Computed values

diffusion of S within the plane of the Σ3 (111)/[11̄0] symmetric tilt GB of FCC Ir; PBEsol (remark: the same calculation in r2SCAN missed its lab check; the defect probably lies lower away from the boundary); ΔE for moving the solute from its most stable bulk Ir site to the segregation site (negative = downhill): -0.21 eV
monoclinic HfO₂, complex of a fluorine interstitial and hafnium-site zirconium, charge -1, atom: F with 2 Hf at 2.15 to 2.29 Å, 6 O at 2.26 to 2.58 Å and 1 Zr at 2.43 Å, part of the defect; HSE06 ΔSCF on r2SCAN geometries (remark: such values missed their lab check, which had only other elements); F 1s XPS chemical shift vs. F on the O site (q = +1): -2.21 eV